{"compound": "gas-phase abstraction Rh(EtCp)(cod) + H → Rh(cyclo[CH2CH2CHCHCH2CHCHCH])(EtCp) + H2", "system": "cod: 1,5-cyclooctadiene", "method": "ωB97X-D3(BJ)", "reaction entropy at 298 K and 1 bar [J/(mol K)]": 29.5, "zero-point contribution to the reaction enthalpy [kJ/mol]": -11.4}
{"compound": "gas-phase ligand-exchange reaction SiHI2CH3 + Al(CH3)3 → SiI2(CH3)2 + AlH(CH3)2", "method": "ωB97X-D3(BJ)", "reaction entropy at 298 K and 1 bar [J/(mol K)]": -7.3, "zero-point contribution to the reaction enthalpy [kJ/mol]": -0.5}
{"compound": "protolytic cleavage of a ligand from In(CH3)3 by HN(CH3)2 yielding In(N(CH3)2)(CH3)2 and CH4 in the gas phase", "method": "ωB97X-D3(BJ)", "reaction entropy at 298 K and 1 bar [J/(mol K)]": -44.3, "zero-point contribution to the reaction enthalpy [kJ/mol]": -2.4}
{"compound": "gas-phase reaction Hf(SiMe3)(OMe)3 → Hf(OMe)3 + SiMe3", "method": "PBE0-D3(BJ)", "remark": "not checked against measurements", "reaction entropy at 298 K and 1 bar [J/(mol K)]": 180}
{"compound": "gas-phase protolysis Ti(CH3)2Cp2 + N2H4 → Ti(NH2NH)(CH3)Cp2 + CH4", "method": "ωB97X-D3(BJ)", "reaction entropy at 298 K and 1 bar [J/(mol K)]": -27.7, "zero-point contribution to the reaction enthalpy [kJ/mol]": -1.9}
{"compound": "homogeneous gas reaction TiCl4 + GeH3 → TiCl3 + GeH3Cl (abstraction route)", "method": "ωB97X-D3(BJ)", "reaction entropy at 298 K and 1 bar [J/(mol K)]": 17.2, "zero-point contribution to the reaction enthalpy [kJ/mol]": 6.4}
{"compound": "gas-phase protonolysis of (MeCp)Rh(chd) by PH3, giving Rh(PH2)(chd) and MeCpH", "system": "MeCpH: 1-methylcyclopentadiene, chd: 1,3-cyclohexadiene", "method": "ωB97X-D3(BJ)", "reaction entropy at 298 K and 1 bar [J/(mol K)]": 50.4, "zero-point contribution to the reaction enthalpy [kJ/mol]": 4.1}
{"compound": "gas-phase ligand-exchange reaction MoOCl3 + Al(C2H5)3 → MoO(C2H5)Cl2 + Al(C2H5)2Cl", "method": "ωB97X-D3(BJ)", "reaction entropy at 298 K and 1 bar [J/(mol K)]": -2.7, "zero-point contribution to the reaction enthalpy [kJ/mol]": 3.5}